| compound | space group | case | method | remark | e²Qq/h of ¹¹⁵In [MHz] |
|---|---|---|---|---|---|
| bixbyite diindium trioxide | Ia3̄, No. 206 | substitutional Ru on the In site, charge +1, spin 1, on the In site with 6 O at a mean 2.18 Å, about Ci symmetry, nucleus: In with 6 O at 2.12 to 2.29 Å, 3.34 Å from the atom with the most spin, mean of 2 alike | r2SCAN on HSE06 geometries | the sign means little, as η is near 1 | -127 |